Calculated properties

intermetallic BaAuSn$_{3}$ (I4mm); r2SCAN; electrons per atom (filled shells, Sn 5p) 2.9; band centre from the Fermi level (filled shells, Sn 5p) -3.12 eV
intermetallic BaHfZn$_{4}$ (P6/mmm); r2SCAN; field gradient Vzz (Ba) -19.2 ×10²¹ V/m²; field gradient's asymmetry (Ba) 0.00; quadrupole coupling size (Ba) 110 MHz; highest NQR line (Ba) 54.9 MHz; field gradient Vzz (Hf) 1.44 ×10²¹ V/m²; field gradient's asymmetry (Hf) 0.00
strontium chromium nitride (Sr$_{2}$CrN$_{3}$) (P$\bar{1}$); r2SCAN; mean Bader basin volume (Sr) 17.3 Å³; mean Bader basin volume (Cr) 8.3 Å³; mean Bader basin volume (N) 16.8 Å³
cobalt bismuth arsenide (CoBiAs) (P2$_{1}$/c); r2SCAN; elastic constant (C46) -22.8 GPa
lithium plutonium antimonide (Li$_{3}$PuSb$_{2}$) (P$\bar{3}$m1); r2SCAN; nearest neighbours (Li–Sb) 2.75 Å; nearest neighbours (Li–Li) 2.86 Å; nearest neighbours (Pu–Sb) 3.23 Å
scandium cobalt phosphide (Sc$_{6}$CoP$_{2}$) (P$\bar{6}$2m); r2SCAN; colour CIELAB (L*) 73; colour CIELAB (a*) -1; colour CIELAB (b*) 7; colour CIELAB (C*) 7
ordered Mg$_{0.75}$Zn$_{0.25}$Cl$_{2}$ (R$\bar{3}$m); r²SCAN+rVV10 shifted to the HSE06 gap; onset of direct absorption at 1 per μm 6.17 eV; calculated onset above band gap 0.25 eV; onset of direct absorption at 10 per μm 7.43 eV; direct absorption at 589 nm 0.00 per μm; efficiency of an ideal solar cell 0.5 μm thick by direct absorption 0.0 %
potassium tin selenide (K$_{2}$Sn$_{2}$Se$_{5}$) (C2/c); r²SCAN+rVV10; hole mass (at 17° from c) 0.55 m_e; hole mass (along b) 2.5 m_e; hole mass (at 17° from the normal to the bc plane) 2.8 m_e
BiAm3Ru4O14 (R-3m); r2SCAN; field gradient Vzz (Bi) 0.59 ×10²¹ V/m²; field gradient's asymmetry (Bi) 0.00; quadrupole coupling size (Bi) 6.02 MHz; highest NQR line (Bi) 1.00 MHz
potassium nickel phosphate (Pna2$_{1}$); r²SCAN+U; hole mass (along c) 7.1 m_e; hole mass (along b) 12 m_e; hole mass (along a) 19 m_e
hafnium zirconium manganese telluride (Hf$_{3}$Zr$_{3}$MnTe$_{2}$) (P$\bar{6}$2m); r²SCAN+SOC; magnetic anisotropy constant -1.35 MJ/m³; magnetic anisotropy energy -1.6 meV per magnetic atom; spin magnetisation 0.15 T
intermetallic Co$_{3}$RuAl$_{4}$ (P4/mmm); r2SCAN; shear modulus 130 GPa; Young's modulus 315 GPa; Poisson ratio 0.21; density 6.72 g/cm³; hydrostatic bulk modulus 182 GPa; universal anisotropy index 0.14